Calculated properties

| formula | space group | functional | D(E) averaged from about 0.2 eV below to about 0.2 eV above E_F [states/eV per atom] |
|---|---|---|---|
| K2NbCl2Br4 | C2/m | GGA-PBEsol | 1.006 |